DFT results

Compound, System, Functional, Remark, Vertical CTL from q = +4 to q = +3 with respect to the InP VBM [eV], "E(q = +3, geometry of q = +4) − E(q = +3, relaxed geometry) [eV]", Vertical CTL from q = +3 to q = +4 with respect to the InP VBM [eV], "E(q = +4, geometry of q = +3) − E(q = +4, relaxed geometry) [eV]", ΔQ (+4/+3) [amu^½ Å]
In on P's site near the interface of Al2O3 on In-terminated InP(001), "4.7 Å into the InP from interface 2, the lower cation-terminated (001) face of InP against Al2O3, at a site bonded to 4 In", HSE06, one site in one model; includes a wider rearrangement of the stack; not converged with the cell's size; this method missed its lab check; includes rebonding, 0.78, 0.49, -0.14, 0.43, 6.0